| compound | symmetry | case | theory | remark | result |
|---|---|---|---|---|---|
| cubic K2TeCl6 | #225 | - | revPBE+SOC | - | hole mass (harmonic mean over directions) 2.960 m_e |
| Rb2Sn2O3 | #166 | (0001) in-plane biaxial strain of -0.5% | AM05 | doubtful: the differences between the cells may be largely numerical noise or rounding | hole mass (harmonic mean over directions) 0.247 m_e |
| ordered AlP0.5As0.5 | #6 | - | RPBE | - | hole mass (harmonic mean over directions) 0.292 m_e |
| Ca2TiSnO6 | #123 | - | SCAN | - | hole mass (harmonic mean over directions) 1.186 m_e |
| GeSb2Se4 | #160 | - | DFT-PBEsol | doubtful: the gap is so narrow that the bands may be inverted | hole mass (harmonic mean over directions) 0.172 m_e |
| MgSnO3 | #155 | - | vdW-DF-cx | doubtful | hole mass (harmonic mean over directions) 2.181 m_e |
| TiSiO4 | #187 | - | DFT-r2SCAN | doubtful | hole mass (harmonic mean over directions) 1.676 m_e |
| SiO2 | C2/c | - | GLLB-SC | doubtful | hole mass (harmonic mean over directions) 2.955 m_e |
| ZrGeO4 | #125 | - | DFT-PBE | doubtful | hole mass (harmonic mean over directions) 2.051 m_e |
| Ge3Si3N8 | P-6 | - | DFT (LDA) | doubtful | hole mass (harmonic mean over directions) 4.737 m_e |
| ordered Si0.5Ge2.5N4 | #6 | - | LAK | doubtful | hole mass (harmonic mean over directions) 6.734 m_e |
| Mg2CdZn3Se6 | #156 | (11-20) in-plane biaxial strain of +1% | mBJ | - | hole mass (harmonic mean over directions) 0.627 m_e |
| PtZrTiS6 | - | two-dimensional structure, biaxially strained in plane by +3% | RPBE | - | hole mass (harmonic mean over directions) 0.466 m_e |
| ordered Sn0.2Si0.8C | #160 | (0001) in-plane biaxial strain of -1% | PBE+D3 | - | hole mass (harmonic mean over directions) 0.609 m_e |
| In2AlGaSSe3 | #156 | -1.6% strain applied along the [1-100] axis | PBE+D3(BJ) | - | hole mass (harmonic mean over directions) 0.280 m_e; energy relative to the unstrained cell 1.505 meV/atom; uniaxial stress, positive in tension -1.127 GPa |
| Cs2ZrI6 | #225 | - | DFT-PBEsol | doubtful | hole mass (harmonic mean over directions) 0.790 m_e |